Simulation summary

amorphous-phase GeSe, reaction Ge-Ge + NH3 → Ge-NH2 + H-Ge of one molecule with one Ge-Ge bond, molecule next to the bond, unreacted, typical Ge–Ge bond of 2.47 Å (attacked Ge: 2 Se, 2 Ge, leaving Ge: 2 Se, 2 Ge at 91°, 102°, 151° to the bond) by r²SCAN+rVV10 (remark: a learned potential made the glass) => distance d between the Ge at the site of attack and the leaving Ge 2.49 Å, interatomic distance from the attacked Ge center to the N of the reacting molecule 2.16 Å, distance of the transferred hydrogen atom from the molecule's nitrogen atom 1.03 Å, distance d(Ge–H) between the leaving and transferred atoms 3.00 Å
P-4m2 phase of InAlP2 with carbon substituted for 3.12% of its indium atoms (3.4×10²⁰ dopants per cm³), ordered alloy, charge-neutral dopants repeated periodically, cell at the pristine-host r2SCAN lattice, dopant site symmetry m (Cs), spin-orbit omitted by TASK on r²SCAN geometries (remark: not checked against measurements; another form is close in energy, and other methods may prefer it) => dopant-induced shift of the lowest split conduction-band-edge level in the minority spin channel 0.010 eV, spectral weight of the lowest minority-spin CBM-derived level 56 %, doping-induced energy shift of the second-lowest CBM sublevel, minority spin 0.140 eV, spectral weight of the second-lowest CBM-derived level (minority spin) 29 %
Ta5N6 (P6_3/mcm), vanadium in an interstitial position by DFT (r2SCAN) (remark: not checked against measurements; the ideal crystal is unstable in this method) => E_sol(V) vs. bulk V 0.66 eV
R3m γ-InSe with 3.12% Si_In (Si concentration 5.3×10²⁰ cm⁻³), bulk vdW solid, neutral dopant array, site coordinated by 3 Se plus 1 In in the upper half of the layer (z), undoped-host lattice parameters from r2SCAN+rVV10, site point group 3m, SOC off by HSE06 on r²SCAN+rVV10 geometries (remark: this method missed its lab check; another form is close in energy, and other methods may prefer it) => calculated doped-minus-undoped band gap difference using the host-like band edges -0.070 eV
sinoite (Si2ON2), boron-for-oxygen substitution, using elemental reference phases for the atomic chemical potentials by hybrid DFT (HSE06) (remark: not checked against measurements) => formation energy E_f of the defect with charge -3 for a Fermi level at the top of the valence band 23.82 eV
SiH2CH3 adsorbed on (112)-oriented, Si-terminated tetragonal WSi2 after prior adsorption of 12.9 O atoms/nm², surface cell area 1.24 nm² by RPBE//rev-vdW-DF2 (remark: the same calculation in rev-vdW-DF2 missed its lab check on clean surfaces; the surface itself rearranges; an adsorbed state may be short-lived; may include a further rebuilding of the surface) => shift in adsorption energy vs. the clean surface (positive if weaker) 0.95 eV
amorphous Ga-Zn oxide (Ga:Zn = 5:1), Ga atom (bonded to 4 O; 2.15 Å from the defect) at an O vacancy (charge +2; the missing O was bonded to 2 Ga and 1 Zn; nearest metals Ga at 2.1 Å, Ga at 2.5 Å, Zn at 2.6 Å, Ga at 2.9 Å and Ga at 3.3 Å) by HSE06 on r²SCAN geometries (remark: such values missed their lab check; a learned potential made the glass; includes a lasting rearrangement of the glass) => gallium-71 quadrupolar coupling C_Q -8.6 MHz
(10-10)-oriented LaCl3 surface, reaction La* + PF3(g) → La(PF3)* at a top La atom (originally bonded to 8 Cl), 1.96 nm² surface cell by ωB97M-V//r²SCAN+rVV10 (remark: not checked against measurements) => energy change on ligand uptake -0.50 eV
monoclinic HfO2 (P2_1/c), palladium-for-hafnium substitution, charge -3, spin 1/2, about C1 symmetry, nucleus: Pd with 4 O at 2.09 to 2.26 Å, part of the defect and with the most spin by r²SCAN on HSE06 geometries => spin density integrated over the atom's Voronoi cell 0.736 electrons
one F atom on free-standing monolayer 1H-WS2 with one S vacancy in the upper face, at the transition state for passing through by r²SCAN+rVV10 (remark: bonds of the sheet break open) => signed height above the sheet's mid-plane -0.93 Å, Bader effective charge of F -0.73 e, F magnetic moment integrated in the PAW sphere 0.07 Bohr magnetons, shortest distance between the guest F and the W atoms of the sheet 1.95 Å, maximum displacement of the membrane atoms 1.07 Å, deformation energy E_def of the sheet 4.76 eV
amorphous Zr2Al2O7 with one added W atom, charge q = +1, EF − E_VBM = Eg/2, mean of the per-cell minimum-energy sites by DFT (r2SCAN) (remark: not checked against measurements; a learned potential made the glass) => incorporation energy with respect to bulk W 3.41 eV, solution energy relative to a free W atom -4.52 eV
phosphosilicate glass with one P to eight Si (modelled as Si32P4O74), reaction P-O + HBr → P-Br + H-O of one molecule with one P-O bond, at one 1.54 Å bond picked as typical, with the attacked P bonded to 4 O, and the leaving O to 1 P and 1 Si at an angle of 157° to the bond, before the molecule comes by r²SCAN+rVV10 (remark: the glass is a bond-switching model) => net atomic charge on the attacked P (Bader) 3.77 e, partial charge (Bader) on the leaving O -1.61 e
monoclinic HfO2(001) between Ti3AlC(001) electrodes, O atom (bonded to 3 Hf at 2.01 to 2.12 Å; 2.6 Å from the defect's centre; 3.5 Å into the monoclinic HfO2(001) from the electrode's outer plane) at interstitial O (1.9 Å into the monoclinic HfO2(001) from the electrode's outer plane) in a stack by DFT (r2SCAN) (remark: one small model of the interface; the stack's own moments are left out) => Bader charge on O in the ground state -1.33 e, on-site electron population difference, core-hole state minus ground state, in bands within ~1 eV of EF 0.00
rutile TiO2, (101) film clamped to the lattice of SnO2, space group P1 by r²SCAN+rVV10 (remark: not checked against measurements) => mean distance between titanium and its coordinating neighbours 1.950 Å, shortest Ti bond length 1.847 Å, effective number of nearest neighbors around Ti 5.3, maximum titanium offset with respect to its site in the ideal structure 0.19 Å, maximum oxygen offset with respect to its site in the ideal structure 0.05 Å
clean Si(111)-2×2 with adatoms, band of the antisymmetric C-H stretch of CH3 bonded to Si (2 modes per cell) at the reacting site after the step SiH3CH3(g) → SiH2CH3* + H* (at an adatom and the nearest rest atom (bare Si and bare Si)), cell area 1.5 nm² by rev-vdW-DF2 (remark: not checked against measurements; the product may have lower forms) => infrared band strength per cell for out-of-plane polarisation 1.5 km/mol
pre-reactive complex for the protonolysis reaction RhCl3 + CH3CH2OH → Rh(CH3CH2O)Cl2 + HCl in the gas phase, singlet spin state by ωB97X-D3(BJ) => d(H–Cl) for the bond formed by the reaction 2.52 Å, hydrogen-chlorine bond order from Mayer analysis for the bond that the reaction forms 0.04